ZnY$_{6}$Se$_{5}$ in C2/m was studied in DFT-PBEsol, where its cell volume per atom equals 23.3 Å³/atom.
A (0 0 1) slab of scheelite-type barium molybdate in I4$_{1}$/a (12.6 Å slab) was studied in r2SCAN+rVV10, where its EA equals 2.76 eV.
Within r2SCAN+SOC, a neutral gold-site vacancy (V$_{\mathrm{Au}}$) in SnInAuZr in Pmmm (calculated in a cell of 32 atoms) is found to have a density of states within about 0.4 eV of the Fermi energy of 0.396 states/eV per atom.
InAgMgCaSe$_{4}$ in I$\bar{4}$ was studied in DFT-HSE06, where its computed energy band gap equals 2.31 eV.
A neutral tantalum-site vacancy (V$_{\mathrm{Ta}}$) (site 3 of 3) in Nb$_{5}$Ta$_{6}$ in C2/m (Ta-rich limit, 33-atom supercell) was studied in DFT-r2SCAN, where its E$_{f}$ equals 3.08 eV.
Within DFT-HSE06, a (110) film of ScAuZnAl (about 9 Å thick, with Hg for the outermost Zn) is found to have a WF of 4.20 eV.
Within DFT-r2SCAN, arsenic on the oxygen site (As$_{\mathrm{O}}$) (4-fold site) in A-type yttrium oxide (dopant: As, 11.1%) is found to have a total spin magnetic moment of the cell of 1 Bohr magnetons and a highest spin moment of any atom of 0.398 Bohr magnetons.
Within PBEsol+D3(BJ), NaTeAsO5 in P-1 is found to have a computed energy band gap of 3.29 eV.
Within DFT-r2SCAN, Sc$_{6}$O in P$\bar{3}$1m is found to have an a of 5.703 Å and a unit-cell parameter c of 5.218 Å.
A (0 0 1) slab of CrBaS$_{2}$ in P4/nmm (9.0 Å slab) was studied in DFT-HSE06, where its net spin moment equals 1.00 μB/atom.
A thin film exposing the (11$\bar{2}$0) face of CoRuNb (approximately 8 Å thick, with Cu on the outermost Co sites) was studied in DFT-r2SCAN, where its WF equals 4.94 eV.
A (0 1 0) slab of Zn$_{2}$HgSSe$_{2}$ in Imm2 (8.1 Å slab) was studied in DFT-r2SCAN, where its surface formation energy equals 0.34 J/m^2.
Within DFT-PBEsol, gold on the platinum site (Au$_{\mathrm{Pt}}$) in NiPtIr$_{2}$La$_{6}$ in R3 (1 of 4 replaced) is found to have a ΔE$_{sub}$ of 0.82 eV.
The (001) surface of NiTi in P21/m (13.9 Å film) was studied in rMS-RPBEl, where its density of states within about 0.2 eV of the Fermi energy equals 0.640 states/eV per atom.
Radium on the potassium site (Ra$_{\mathrm{K}}$) (site 2 of 2) in NaK$_{2}$SbCl$_{6}$ in R3 (1 of 8 replaced) was studied in OFR2, where its computed largest gap near E$_{F}$ equals 2.876 eV and its computed energy gap between occupied and unoccupied states equals 0.000 eV.
CoUBa$_{2}$O$_{6}$ in Fm$\bar{3}$m was studied in MACE-MPA-0 (machine-learned potential), where its K$_{0}$ equals 98 GPa.